When Cu in place of one Ru atom 4.4 Å below the Ru(10-11) surface is calculated with r2SCAN+rVV10 on rescaled rev-vdW-DF2 geometries (remark: the same calculation in rev-vdW-DF2 missed its lab check on pure metals), the substitutional formation energy E_form (Cu supplied by solid copper, Ru removed to solid ruthenium) is 0.88 eV.
We ran BEEF-vdW on rescaled rev-vdW-DF2 geometries on ferromagnetic Ni(100) with one Ni atom at a depth of 3.4 Å replaced by Ta (remark: the same calculation in rev-vdW-DF2 missed its lab check on pure metals) and found that its substitution energy ΔE_sub (Ta source: solid Ta, Ni sink: bulk ferromagnetic Ni) is -0.89 eV and its segregation energy ΔE_seg referenced to a like site 5.2 Å beneath the surface (negative values favour this site) is 0.01 eV.
We ran BEEF-vdW on rescaled rev-vdW-DF2 geometries on Ag in place of one Ti atom 4.6 Å below the Si/Ti-terminated C54-TiSi2(131) surface (axes a < b < c) (remark: the same calculation in rev-vdW-DF2 missed its lab check on pure metals) and found that its substitutional formation energy E_form (Ag supplied by solid silver, Ti removed to solid titanium) is 3.21 eV.
When Sc_Ti in TiSi(210) (Si/Ti-terminated, site depth 5.1 Å) (axes b < c < a) is calculated with r2SCAN+rVV10 on rescaled rev-vdW-DF2 geometries (remark: the same calculation in rev-vdW-DF2 missed its lab check on pure metals), the substitutional formation energy E_form (Sc supplied by solid scandium, Ti removed to solid titanium) is 0.26 eV.